Relaxed structures from a DFT study of randomly placed Pd atoms on Mo sites in Mo (Im-3m); 3.0 per 100 lattice sites

They can include metastable forms, forms that only their symmetry keeps from distorting, and reference structures, such as a clean host or a free molecule. Many lattices were held, and may come from another functional. Learned potentials proposed many of the starting structures, and made any amorphous part.

A periodic cell (194 Mo and 6 Pd atoms), relaxed in PBEsol with the lattice free:
200
Lattice="-3.1294 -6.2448 -12.4832 3.1298 -12.475 6.2344 -14.0453 -1.5535 4.6682" pbc="T T T"
Mo -4.71 -7.8 -10.917
Mo -6.262 -9.365 -9.373
Mo -3.125 -9.363 -9.365
Mo -6.25 -6.246 -9.365
Mo -3.12 -6.243 -9.37
Mo -1.562 -14.041 -7.806
Mo -4.683 -10.922 -7.804
Mo -1.565 -10.921 -7.824
Mo -14.078 -7.756 -7.793
Mo -10.908 -7.764 -7.846
Mo -7.805 -7.8 -7.807
Mo -4.679 -7.796 -7.814
Mo -1.565 -7.802 -7.803
Mo -4.689 -4.681 -7.803
Mo -7.796 -10.923 -7.748
Mo -12.494 -12.467 -6.252
Mo -9.386 -12.517 -6.274
Mo -6.214 -12.52 -6.273
Mo -15.608 -9.363 -6.254
Mo -12.482 -9.328 -6.298
Mo -9.399 -9.322 -6.274
Mo -6.217 -9.331 -6.28
Mo -6.254 -15.61 -6.244
Mo -3.131 -15.604 -6.248
Mo -3.117 -12.481 -6.245
Mo -3.122 -9.365 -6.245
Mo -12.484 -6.185 -6.243
Mo -9.36 -6.233 -6.236
Mo -6.25 -6.241 -6.243
Mo -3.127 -6.241 -6.242
Mo -7.805 -17.19 -4.711
Mo -4.686 -17.162 -4.687
Mo -1.56 -17.159 -4.69
Mo -14.052 -14.031 -4.695
Mo -10.931 -14.037 -4.702
Mo -7.807 -14.012 -4.694
Mo -4.681 -14.041 -4.691
Mo -1.546 -14.038 -4.687
Mo -14.034 -10.913 -4.691
Mo -10.878 -10.919 -4.693
Pd -7.807 -10.92 -4.701
Mo -4.734 -10.918 -4.673
Mo -1.575 -10.921 -4.69
Mo -14.045 -7.801 -4.702
Mo -10.934 -7.798 -4.711
Mo -7.807 -7.845 -4.69
Mo -4.682 -7.796 -4.689
Mo -1.57 -7.81 -4.691
Mo -7.802 -4.674 -4.686
Mo -4.685 -4.677 -4.684
Mo -1.563 -4.68 -4.687
Mo -12.489 -9.359 -3.154
Mo -9.404 -18.735 -3.107
Mo -6.21 -18.702 -3.093
Mo -12.485 -15.598 -3.14
Mo -9.362 -15.612 -3.088
Mo -6.245 -15.596 -3.133
Mo -3.126 -15.595 -3.13
Mo -0.002 -15.594 -3.128
Mo -12.499 -12.469 -3.145
Mo -9.393 -12.507 -3.102
Mo -6.208 -12.495 -3.109
Mo -3.124 -12.476 -3.131
Mo -0.005 -12.478 -3.129
Mo -3.118 -9.361 -3.13
Mo -9.392 -9.327 -3.104
Mo -6.208 -9.335 -3.105
Mo -15.62 -6.242 -3.131
Mo -12.488 -6.241 -3.114
Mo -9.359 -6.242 -3.124
Mo -6.244 -6.237 -3.124
Mo -3.127 -6.244 -3.123
Mo -6.249 -3.123 -3.122
Mo -3.127 -3.122 -3.118
Mo -14.052 -17.153 -1.58
Mo -10.956 -17.171 -1.597
Mo -7.772 -17.18 -1.605
Mo -4.668 -17.148 -1.561
Mo -14.046 -14.034 -1.575
Mo -10.958 -14.013 -1.599
Mo -7.777 -14.015 -1.606
Mo -4.67 -14.048 -1.559
Mo -1.55 -14.046 -1.577
Mo -14.043 -10.916 -1.574
Mo -10.924 -10.91 -1.571
Mo -7.806 -10.915 -1.626
Mo -1.559 -10.921 -1.568
Mo -14.047 -7.795 -1.583
Mo -10.935 -7.786 -1.573
Mo -7.815 -7.789 -1.571
Mo -4.675 -7.792 -1.563
Mo -1.553 -7.792 -1.572
Mo -14.047 -4.675 -1.573
Mo -10.938 -4.681 -1.589
Mo -7.813 -4.68 -1.571
Mo -4.66 -4.686 -1.569
Mo -1.503 -4.678 -1.563
Mo -1.546 -1.561 -1.559
Mo -4.683 -10.921 -1.514
Mo -12.491 -18.71 -0.012
Mo -12.437 -15.594 -0.017
Pd -9.365 -15.583 -0.015
Mo -6.287 -15.596 -0.011
Mo -3.13 -15.598 -0.004
Mo 0.007 -15.594 -0.006
Mo -12.485 -12.471 -0.016
Mo -9.363 -12.523 -0.008
Mo -6.272 -12.504 -0.039
Mo -3.091 -12.506 -0.037
Mo 0.008 -12.476 -0.007
Mo -12.485 -9.359 -0.022
Mo -9.359 -9.385 -0.017
Mo 0.004 -9.36 -0.005
Mo -6.273 -9.328 -0.035
Mo -3.09 -9.326 -0.043
Mo -0.03 -6.269 0.027
Mo -12.496 -6.246 0.03
Mo -9.359 -6.246 -0.013
Mo -6.234 -6.244 -0.013
Mo -3.124 -6.23 -0.001
Mo -6.218 -3.162 -0.027
Mo -9.385 -3.135 0.012
Mo -3.123 -3.119 0.001
Mo -0.021 -3.081 0.02
Mo -10.924 -4.669 1.442
Mo 1.555 -14.026 1.548
Mo -14.041 -10.919 1.543
Mo -10.908 -10.91 1.543
Mo -7.755 -10.907 1.531
Mo -14.076 -7.822 1.513
Mo -10.886 -7.822 1.516
Mo -7.772 -4.663 1.519
Mo -14.071 -4.639 1.516
Pd -7.771 -1.521 1.533
Mo -10.949 -17.185 1.571
Mo -7.767 -17.182 1.568
Mo -10.956 -14.002 1.574
Mo -7.767 -14.004 1.58
Mo -4.675 -13.982 1.566
Mo -1.556 -14.037 1.55
Pd -4.676 -10.914 1.551
Mo -1.611 -10.917 1.554
Mo 1.547 -10.918 1.556
Mo -4.68 -7.85 1.553
Mo -7.8 -7.777 1.551
Mo -1.565 -7.805 1.56
Mo -4.676 -4.697 1.575
Mo -1.562 -4.68 1.557
Mo -4.73 -1.564 1.558
Mo -12.482 -15.585 3.104
Mo -9.355 -15.591 3.053
Mo -6.23 -15.592 3.123
Mo -9.361 -12.467 3.106
Mo -6.257 -12.497 3.146
Mo -3.092 -12.511 3.146
Mo 0.007 -12.48 3.116
Mo -12.49 -12.443 3.11
Mo 0.011 -9.359 3.112
Mo -12.485 -9.297 3.103
Mo -9.368 -9.336 3.104
Mo -3.09 -9.331 3.149
Pd -12.49 -6.238 3.109
Mo -9.411 -6.182 3.111
Mo -6.257 -6.237 3.105
Mo -3.127 -6.232 3.111
Mo -0.001 -6.237 3.12
Mo -12.431 -3.168 3.107
Mo -6.26 -3.154 3.145
Pd -9.389 -3.143 3.139
Mo -6.268 -9.328 3.15
Mo -4.68 -10.915 4.622
Mo -10.915 -14.033 4.668
Mo -7.808 -14.045 4.673
Mo -4.679 -14.039 4.721
Mo -1.548 -14.043 4.683
Mo -10.924 -10.915 4.659
Mo -7.812 -10.904 4.655
Mo -1.546 -10.907 4.669
Mo 1.566 -10.917 4.672
Mo -10.887 -7.814 4.689
Mo -7.812 -7.793 4.664
Mo -4.681 -7.793 4.67
Mo -1.54 -7.795 4.672
Mo -10.916 -4.668 4.75
Mo -7.755 -4.706 4.689
Mo -9.361 -15.589 6.202
Mo -9.371 -12.463 6.216
Mo 0.008 -12.481 6.232
Mo -6.28 -12.448 6.207
Mo -3.089 -12.45 6.212
Mo -12.48 -9.356 6.227
Mo -9.345 -9.357 6.234
Mo -12.495 -6.243 6.181
Mo -6.234 -9.358 6.252
Mo -10.905 -14.03 7.784
Mo -7.784 -13.998 7.757
Mo -10.916 -10.909 7.784
Mo -7.792 -10.906 7.792
Mo -9.367 -12.496 9.331
Mo -10.913 -14.027 10.898

A periodic cell (194 Mo and 6 Pd atoms), relaxed in PBEsol with the lattice free:
200
Lattice="0.0045 -6.2352 -12.48 -12.4804 -6.2351 3.1245 -6.246 12.4839 -6.2446" pbc="T T T"
Mo -6.241 6.246 -18.677
Mo -7.83 4.661 -17.192
Mo -12.49 0.023 -15.594
Mo -6.259 0.071 -15.623
Mo -12.484 3.133 -15.602
Mo -9.359 3.123 -15.599
Mo -6.236 3.181 -15.604
Pd -6.243 6.246 -15.578
Mo -17.137 -1.568 -14.059
Pd -4.701 -1.542 -14.063
Mo -17.137 1.603 -14.067
Mo -7.747 -1.553 -14.045
Mo -14.031 -1.547 -14.043
Mo -10.888 -1.545 -14.038
Mo -4.681 1.522 -14.042
Mo -14.041 1.575 -14.04
Mo -10.914 1.567 -14.043
Mo -7.801 1.566 -14.023
Mo -10.93 4.689 -14.045
Mo -7.837 4.652 -14.015
Mo -15.599 -3.107 -12.474
Mo -12.486 -3.114 -12.481
Mo -9.36 -3.111 -12.454
Mo -3.096 -3.135 -12.465
Mo -15.655 0.008 -12.483
Mo -12.507 0.016 -12.489
Mo -9.362 0.009 -12.482
Mo -6.26 0.04 -12.456
Mo -15.604 3.13 -12.484
Mo -12.484 3.128 -12.482
Mo -9.368 3.117 -12.459
Mo -6.241 3.125 -12.481
Mo -9.359 6.248 -12.484
Mo -6.237 6.245 -12.533
Mo -6.243 9.363 -12.482
Mo -6.27 -3.147 -12.446
Mo -3.095 0.035 -12.447
Mo -4.668 -1.561 -10.977
Mo -10.951 -1.538 -10.954
Mo -14.083 -7.789 -10.912
Mo -10.934 -7.795 -10.914
Mo -7.8 -7.796 -10.918
Mo -4.678 -7.793 -10.915
Mo -14.041 -4.668 -10.939
Mo -10.95 -4.695 -10.948
Mo -7.775 -4.703 -10.942
Mo -4.676 -4.672 -10.918
Mo -1.579 -4.655 -10.944
Mo -17.134 -1.591 -10.887
Mo -14.041 -1.553 -10.925
Mo -7.771 -1.508 -10.948
Mo -17.128 1.607 -10.892
Mo -14.037 1.566 -10.903
Mo -10.921 1.575 -10.923
Mo -7.813 1.583 -10.863
Mo -4.69 1.57 -10.917
Mo -14.048 4.689 -10.926
Mo -10.929 4.697 -10.932
Mo -7.806 4.692 -10.924
Mo -4.682 4.687 -10.933
Mo -7.801 7.802 -10.918
Mo -12.473 -9.349 -9.357
Mo -9.348 -9.329 -9.365
Mo -12.479 -6.23 -9.361
Mo -9.355 -6.183 -9.361
Mo -6.218 -6.231 -9.363
Mo -3.065 -6.233 -9.36
Mo -12.437 -3.11 -9.356
Pd -9.335 -3.119 -9.357
Mo -6.296 -3.111 -9.352
Mo -3.14 -3.111 -9.358
Mo -9.411 -0.074 -9.389
Mo -15.597 0.013 -9.365
Mo -12.49 0.006 -9.367
Mo -6.213 -0.017 -9.378
Mo -3.124 0.008 -9.353
Mo -15.6 3.138 -9.356
Mo -12.49 3.122 -9.365
Mo -3.122 3.119 -9.36
Mo -6.216 3.171 -9.384
Mo -9.356 6.249 -9.362
Mo -12.492 6.256 -9.367
Mo -6.237 6.255 -9.386
Mo -6.243 9.367 -9.361
Mo -15.578 -3.116 -9.349
Mo -9.397 3.149 -9.343
Mo -10.934 4.712 -7.855
Mo -14.034 -7.792 -7.798
Mo -10.918 -7.788 -7.799
Mo -7.804 -7.791 -7.8
Mo -14.037 -4.665 -7.792
Mo -10.946 -4.699 -7.773
Mo -7.77 -4.692 -7.766
Mo -4.681 -4.675 -7.804
Mo -1.59 -4.643 -7.768
Mo -4.68 -1.555 -7.822
Mo -1.56 -1.551 -7.804
Mo -14.045 -1.55 -7.803
Mo -10.947 -1.533 -7.777
Mo -7.773 -1.468 -7.764
Mo -10.903 1.537 -7.836
Pd -7.793 1.538 -7.839
Mo -17.162 1.572 -7.799
Mo -14.029 1.569 -7.751
Mo -4.733 1.566 -7.8
Mo -17.175 4.698 -7.812
Mo -14.043 4.688 -7.803
Mo -7.772 4.672 -7.83
Mo -4.678 4.686 -7.777
Mo -10.921 7.802 -7.805
Mo -7.786 7.795 -7.802
Mo -9.356 -3.103 -6.291
Mo -15.634 -0.021 -6.269
Mo -12.461 -0.017 -6.264
Mo -15.618 3.156 -6.271
Mo -12.391 3.16 -6.278
Mo -6.242 6.246 -6.25
Mo -9.369 9.34 -6.251
Mo -12.484 -9.399 -6.236
Mo -12.493 -6.253 -6.234
Mo -9.362 -6.232 -6.238
Mo -6.231 -6.239 -6.233
Mo -12.48 -3.116 -6.234
Mo -6.24 -3.11 -6.239
Mo -3.126 -3.104 -6.236
Mo -9.393 0.021 -6.201
Mo -6.215 -0.004 -6.187
Mo -3.125 0.008 -6.236
Pd -9.39 3.147 -6.201
Mo -3.139 3.122 -6.245
Mo -6.261 3.154 -6.211
Mo -15.603 6.249 -6.239
Mo -12.483 6.246 -6.24
Mo -9.361 6.197 -6.238
Mo -6.244 9.36 -6.244
Mo -10.919 -7.784 -4.681
Mo -14.057 -4.655 -4.677
Mo -10.923 -4.672 -4.677
Mo -7.801 -4.673 -4.679
Mo -4.675 -4.675 -4.682
Mo -10.928 -1.569 -4.673
Mo -7.81 -1.558 -4.676
Mo -4.674 -1.567 -4.676
Mo -1.558 -1.561 -4.682
Mo -14.038 -1.506 -4.684
Mo -10.998 1.512 -4.657
Mo -7.791 1.527 -4.708
Mo -17.115 1.571 -4.677
Pd -14.04 1.583 -4.681
Mo -4.676 1.568 -4.681
Mo -14.042 4.635 -4.685
Mo -17.162 4.689 -4.684
Mo -10.945 4.711 -4.657
Mo -7.756 4.705 -4.656
Mo -14.045 7.787 -4.682
Mo -10.92 7.806 -4.685
Mo -7.81 7.808 -4.689
Mo -4.684 7.804 -4.686
Mo -4.684 4.686 -4.614
Mo -9.358 3.123 -3.151
Mo -3.095 3.094 -3.155
Mo -12.483 -6.234 -3.119
Mo -9.356 -6.234 -3.115
Mo -12.492 -3.117 -3.114
Mo -9.366 -3.114 -3.139
Mo -6.242 -3.12 -3.121
Mo -3.116 -3.117 -3.115
Mo -15.627 -0.027 -3.095
Mo -12.465 -0.03 -3.083
Mo -9.352 0.006 -3.115
Mo -6.231 -0.009 -3.109
Mo -3.118 0.001 -3.118
Mo -6.267 3.084 -3.142
Mo -15.629 3.153 -3.095
Mo -12.444 3.157 -3.095
Mo -9.365 6.239 -3.121
Mo -15.606 6.252 -3.122
Mo -14.031 -4.684 -1.565
Mo -10.921 -4.675 -1.557
Mo -7.799 -4.673 -1.554
Mo -14.043 -1.557 -1.555
Mo -7.8 -1.553 -1.559
Mo -4.674 -1.551 -1.555
Mo -1.555 -1.561 -1.561
Mo -14.033 1.582 -1.613
Mo -10.918 1.566 -1.561
Mo -7.807 1.565 -1.579
Mo -4.685 1.603 -1.558
Mo -1.56 1.56 -1.562
Mo -10.91 -1.562 -1.548
Mo -12.48 -6.233 0.023
Mo -12.482 -3.114 0.004
Mo -9.357 -3.116 0.003
Mo -6.235 -3.121 0.001
Mo -15.568 0.04 -0.014
Mo -12.484 -0.006 -0.004
Mo -9.358 0.008 0
Mo -6.232 -0.011 -0.006
Mo -3.12 -0.006 0.003
Mo -10.919 -4.677 1.563

A periodic cell (194 Mo and 6 Pd atoms), relaxed in PBEsol with the lattice free:
200
Lattice="-0.0005 12.471 6.2387 -0.0021 6.2348 -12.4759 -15.6148 0.0016 -0.0018" pbc="T T T"
Mo -12.489 6.239 -12.473
Mo -14.059 7.798 -10.919
Mo -10.931 7.793 -10.915
Mo -7.807 7.789 -10.916
Mo -4.682 7.795 -10.915
Mo -1.565 7.817 -10.911
Mo -12.498 6.248 -9.363
Mo -9.374 6.232 -9.36
Mo -6.239 6.225 -9.368
Mo -3.123 6.172 -9.358
Mo -0.004 6.238 -9.357
Mo -3.124 9.33 -9.379
Mo -12.496 9.36 -9.357
Mo -9.37 9.354 -9.361
Mo -6.246 9.35 -9.358
Mo -0.004 9.353 -9.357
Mo -15.582 12.446 -9.327
Mo -3.165 12.44 -9.327
Mo -6.257 12.471 -9.343
Mo -1.567 14.03 -7.854
Mo -14.059 4.674 -7.794
Mo -10.964 4.699 -7.835
Mo -7.778 4.689 -7.825
Mo -4.709 4.695 -7.771
Mo -1.536 4.7 -7.766
Mo -14.052 7.79 -7.801
Mo -10.931 7.793 -7.797
Mo -7.812 7.789 -7.8
Mo -4.687 7.788 -7.797
Mo -1.564 7.795 -7.796
Mo -14.046 10.902 -7.792
Mo -10.928 10.911 -7.791
Mo -7.811 10.908 -7.803
Mo -4.692 10.899 -7.795
Mo -1.567 10.915 -7.793
Mo -14.062 14.023 -7.785
Mo -10.928 14.029 -7.793
Mo -7.8 14.02 -7.788
Mo -4.685 14.025 -7.808
Mo -3.115 9.346 -6.253
Mo -15.6 3.119 -6.239
Mo -12.439 3.122 -6.24
Pd -9.404 3.129 -6.209
Mo -6.296 3.117 -6.236
Mo -3.126 3.129 -6.223
Mo -12.493 6.237 -6.236
Mo -9.373 6.176 -6.241
Mo -6.262 6.246 -6.24
Mo -3.124 6.236 -6.239
Mo -15.602 6.252 -6.241
Mo -9.38 9.326 -6.248
Mo -6.247 9.349 -6.238
Mo -12.489 9.355 -6.237
Mo -0.003 9.355 -6.237
Mo -15.613 12.466 -6.243
Mo -12.493 12.475 -6.245
Mo -9.372 12.468 -6.242
Mo -6.257 12.461 -6.201
Mo -3.126 12.476 -6.239
Mo -15.613 15.589 -6.245
Mo -12.493 15.591 -6.24
Mo -9.38 15.597 -6.228
Mo -6.246 15.584 -6.249
Mo -3.114 15.599 -6.194
Mo -4.686 14.024 -4.762
Mo -14.057 4.672 -4.682
Mo -7.781 4.699 -4.655
Mo -4.712 4.7 -4.707
Mo -1.532 4.705 -4.702
Mo -14.053 7.791 -4.679
Mo -10.929 7.799 -4.681
Mo -7.808 7.789 -4.682
Mo -4.684 7.787 -4.68
Mo -1.568 7.797 -4.659
Mo -14.056 10.915 -4.677
Mo -10.934 10.916 -4.659
Mo -7.842 10.878 -4.711
Mo -4.65 10.878 -4.71
Mo -1.561 10.911 -4.678
Mo -14.049 14.031 -4.674
Mo -10.934 14.03 -4.677
Mo -1.534 13.994 -4.728
Mo -7.844 14.063 -4.698
Mo -14.048 17.146 -4.672
Mo -10.93 17.144 -4.7
Mo -7.814 17.144 -4.676
Mo -4.718 17.173 -4.704
Mo -1.529 17.184 -4.712
Mo -10.972 4.699 -4.641
Mo -9.356 3.124 -3.177
Mo -12.508 3.12 -3.12
Mo -6.199 3.12 -3.119
Pd -3.117 3.123 -3.12
Mo -0.052 3.118 -3.118
Mo -12.502 6.249 -3.106
Mo -9.373 6.241 -3.117
Mo -3.125 6.185 -3.123
Mo -0.005 6.236 -3.124
Mo -6.239 6.263 -3.111
Mo -12.493 9.356 -3.117
Mo -9.371 9.356 -3.123
Mo -6.247 9.407 -3.115
Mo -3.124 9.354 -3.122
Mo -0.001 9.354 -3.118
Mo -12.485 12.465 -3.133
Mo -9.318 12.469 -3.126
Pd -6.257 12.455 -3.135
Mo -3.175 12.526 -3.116
Mo -0.019 12.47 -3.113
Mo -6.189 15.534 -3.129
Mo -12.509 15.592 -3.123
Mo -9.357 15.59 -3.068
Pd -3.113 15.595 -3.136
Mo -0.063 15.588 -3.121
Mo -14.058 1.573 -1.557
Mo -10.926 1.564 -1.557
Mo -7.804 1.572 -1.555
Mo -14.042 4.668 -1.572
Mo -10.931 4.678 -1.553
Mo -7.815 4.675 -1.564
Mo -14.062 7.787 -1.566
Mo -10.927 7.793 -1.561
Mo -7.8 7.781 -1.57
Mo -4.682 7.8 -1.563
Mo -14.048 10.927 -1.569
Mo -1.565 10.914 -1.563
Mo -14.065 14.045 -1.569
Mo -10.957 13.998 -1.595
Mo -7.797 14.041 -1.563
Mo -4.711 1.53 -1.535
Mo -1.532 1.532 -1.529
Mo -4.724 4.697 -1.543
Mo -1.529 4.71 -1.524
Mo -1.567 7.8 -1.511
Mo -10.932 10.909 -1.502
Mo -7.844 10.874 -1.527
Mo -4.658 10.9 -1.543
Mo -4.687 14.035 -1.472
Mo -1.544 13.999 -1.531
Mo -6.258 12.449 -0.051
Mo -15.598 0.001 -0.003
Mo -9.373 0.002 0.001
Mo -3.12 0.001 -0.003
Mo -12.489 3.123 -0.001
Mo -9.369 3.119 -0.022
Mo -6.246 3.124 0.004
Mo -3.126 3.115 -0.05
Mo -0.003 3.119 0.007
Mo -15.578 6.224 -0.018
Mo -12.488 6.238 0.005
Mo -9.369 6.236 0.002
Mo -6.258 6.248 0.015
Mo -3.158 6.206 -0.029
Mo -12.519 9.328 -0.027
Mo -9.349 9.332 -0.021
Mo -15.592 9.38 -0.028
Mo -6.246 9.353 0.003
Mo -3.148 9.373 -0.017
Mo -15.607 12.459 0
Mo -12.529 12.501 -0.029
Mo -3.125 12.474 0.005
Mo -9.342 12.581 -0.03
Pd -10.915 10.927 1.541
Mo -14.061 14.036 1.549
Mo -4.705 14.009 1.539
Mo -1.537 13.982 1.532
Mo -14.052 4.678 1.555
Mo -10.93 4.696 1.564
Mo -7.808 4.674 1.555
Mo -4.685 4.673 1.561
Mo -1.56 4.728 1.566
Mo -14.103 7.797 1.564
Mo -7.794 7.793 1.56
Mo -4.634 7.795 1.556
Pd -1.561 7.777 1.576
Mo -10.943 7.85 1.56
Mo -14.004 10.92 1.56
Mo -7.862 10.915 1.563
Mo -4.7 10.917 1.56
Mo -1.551 10.858 1.555
Mo -10.97 13.944 1.594
Mo -7.77 14.008 1.581
Mo -12.48 6.24 3.114
Mo -9.371 6.235 3.118
Mo -12.519 9.329 3.138
Mo -9.336 9.327 3.143
Mo -15.589 9.388 3.142
Mo -6.247 9.353 3.115
Mo -6.238 12.457 3.108
Mo -3.121 12.532 3.119
Mo -0.006 12.47 3.118
Mo -3.15 9.404 3.165
Mo -12.527 12.486 3.155
Mo -9.343 12.505 3.153
Mo -10.927 10.915 4.623
Mo -14.047 10.922 4.691
Mo -7.806 10.913 4.683
Mo -4.69 10.914 4.685
Mo -1.564 10.911 4.672
Mo -6.268 12.471 6.233
